First-principles data

At the PBE level, a neutral Sr vacancy (site 2 of 2) in Sr3ZrTi2O9 in P-3m1 (30-atom cell) shows a calculated maximum gap around the Fermi energy of 2.410 eV and a calculated energy of the lowest unoccupied state relative to the highest occupied state of 0.000 eV.
At the HSE06 level, the neutral In vacancy (site 1 of 3) in monoclinic In3AlP3As in Pm, monoclinic (32-site supercell) shows a net spin magnetic moment per cell of 3 μB and a largest on-site spin moment of 0.317 μB.